hybrid DFT (HSE06) run on C on Si's site near the interface of nitrided SiO2 on 4H-SiC(11-20), in 4H-SiC, 6.8 Å from interface 2, site coordinated by 4 C (remark: one site in one model) finished: total spin magnetization in charge state 0 = 0.00 μ_B, shortest bond distance from the C atom, to a neighboring C, charge state 0 = 1.648 angstrom, intrinsic atomic orbital (IAO) partial charge of C in charge state 0 = 0.10 e